Simulation summary

DFT-r2SCAN run on Ti3Ni4Ga (P4/mmm) finished: position of the reflectivity dip = 730 nm, reflectance R(λ_dip) = 41 %
r²SCAN+rVV10 shifted to the HSE06 gap run on C₁₈H₁₄N₄O₂ (No. 2) finished: index of refraction at 46° to the b-axis for a wavelength of 589 nm = 1.59, refractive index at 589 nm in a direction 21° from the a axis = 1.97, refractive index (589 nm, 39° from c) = 2.18